Calculated properties

PBEsol+DMFT run on MnZn3Te4 [P-42m], Cu substituting for Zn (site 2 of 2), 1 in 12 finished: largest lasting moment of a d shell in the paramagnet = 4.747 μB, largest instantaneous moment of a d shell = 4.775 μB
HSE06 hybrid DFT run on (11-20) rhombohedral FrICl2 surface [R-3m, no. 166], slab thickness = 9.5 Å finished: electron affinity = 3.24 eV
HSE06 hybrid DFT run on monoclinic MnFeS3 [P2_1/m, no. 11] (remark: doubtful: it includes the strain energy of another functional's geometry) finished: energy of formation = -0.32 eV per atom
r2SCAN+rVV10 run on Mg6Y3ScCo4 [Cm] finished: energy of formation = -0.04 eV per atom
DFT-LDA run on Ge3SSeTe [Cm], (010) surface, 4.0 Å film finished: computed band gap = 0.91 eV
DFT (PBEsol) run on orthorhombic TaNb3O8F4 [Pmm2, no. 25] finished: volume = 15.2 Å³ per atom
GAM run on monoclinic Sc6Pt4AlGa [C2/m, no. 12] (remark: doubtful: it includes the strain energy of another functional's geometry) finished: energy of mixing from Sc3Pt2Al and Sc3Pt2Ga in the Immm structure = -0.873 meV/atom
PBEsol+DMFT run on MoInO4 [C2/c] finished: computed band gap = 0.00 eV
SevenNet-0 (machine-learned potential) run on (10-10) hexagonal Hf3Pd2In3 surface [P-62m, no. 189], slab thickness = 19.3 Å finished: surface energy = 1.50 J/m²
HSE06 hybrid DFT run on (10-10) hexagonal Sc3PtGa5 surface [P-62m, no. 189], slab thickness = 17.2 Å finished: computed band gap = 0.00 eV
mBEEF run on Zn3Al [P4/mmm] finished: density of states within about 0.2 eV of the Fermi level = 0.298 states/eV per atom
DFT (PBEsol) run on stannite-type Cu2ZnSiTe4, Ge incorporated on the Cu sublattice (Ge_Cu), 1-in-10 replacement (remark: doubtful) finished: substitution energy = 1.69 eV
HSE06 hybrid DFT run on (311) cubic Y3Al surface [Pm-3m, no. 221], slab thickness = 8.5 Å finished: density of states within about 0.2 eV of the Fermi level = 0.947 states/eV per atom
DFT-LDA run on CsKSnF6 [P3m1] finished: mean electron mass = 0.61 electron masses
DFT (PBEsol) run on Sr3Pd2Al9 [Immm] finished: bulk modulus = 57 GPa
HSE06 hybrid DFT run on (10-10) trigonal Pd2Ga2Al surface [P-3m1, no. 164], slab thickness = 11.0 Å finished: work function = 4.64 eV
SOGGA11 run on IrRh3Al12 [Imm2] finished: energy of formation = -0.74 eV per atom
HSEsol+SOC run on InAlPSb [R3m], (11-20) surface, 8.4 Å film finished: computed band gap = 1.36 eV
r2SCAN+D3(BJ)-ATM run on (11-20) rhombohedral Zr3C surface [R-3m, no. 166], slab thickness = 9.7 Å finished: surface energy = 2.30 J/m²
r2SCAN meta-GGA run on monoclinic Ag2Zn8Ga [C2/m, no. 12] finished: volume = 15.2 Å³ per atom
revTPSS run on rhombohedral Nb2V3Fe [R-3m, no. 166], Os incorporated on the Fe sublattice (Os_Fe), 1-in-4 replacement (remark: doubtful: it includes the strain energy of another functional's geometry) finished: substitution energy = -0.74 eV
HSE06 hybrid DFT run on (11-20) rhombohedral Ba2MgAu surface [R3m, no. 160], slab thickness = 19.0 Å finished: computed band gap = 0.00 eV
DFT-LDA run on orthorhombic Ba2Zn3In4Ga [C222, no. 21], Sn incorporated on the In sublattice (Sn_In) (site 2 of 3), 1-in-12 replacement finished: density of states within about 0.4 eV of the Fermi level = 0.365 states/eV per atom
HSE06 hybrid DFT run on monoclinic NbTi5C6 [P2/m, no. 10], neutral antisite Nb on the Ti sublattice (Nb_Ti) (site 2 of 3), supercell of 24 atoms finished: density of states within about 0.4 eV of the Fermi level = 0.185 states/eV per atom
r2SCAN meta-GGA run on LaVOSe2 [C2/m] (remark: doubtful) finished: density of states within about 0.4 eV of the Fermi level = 0.247 states/eV per atom
GAM run on triclinic CaAl3Ge [P1, no. 1], Y incorporated on the Ca sublattice (Y_Ca), 1-in-5 replacement (remark: doubtful: it includes the strain energy of another functional's geometry) finished: substitution energy = -1.21 eV
HISS run on (101) tetragonal Ti3MoCo2 surface [P4/mmm, no. 123], slab thickness = 11.4 Å finished: work function = 3.92 eV
HSE06 hybrid DFT run on monoclinic Zn2Sn2PAs3 [C2, no. 5], Ge incorporated on the P sublattice (Ge_P), 1-in-4 replacement (remark: doubtful: it includes the strain energy of another functional's geometry) finished: substitution energy = 1.42 eV
EAM (force field) run on monoclinic Pd8Au3 [C2/m, no. 12] finished: shear modulus (Hill average) = 40.22 GPa, Young's modulus (Hill average) = 112.3 GPa, Poisson's ratio (Hill average) = 0.396, longitudinal speed of sound in a polycrystal = 4.057 km/s, transverse speed of sound in a polycrystal = 1.682 km/s, elastic Debye temperature = 228.2 K
r2SCAN meta-GGA run on (100) orthorhombic GaAl3BAs5 surface [Imm2, no. 44], slab thickness = 3.9 Å finished: ionization potential = 5.45 eV
DFT (PBEsol) run on PdAl6Ge2 [P31m] finished: lattice constant a = 6.662 Å, lattice constant c = 3.908 Å
HSE06 hybrid DFT run on hexagonal SrAl2As2 [P6_3/mmc, no. 194] finished: computed band gap = 0.69 eV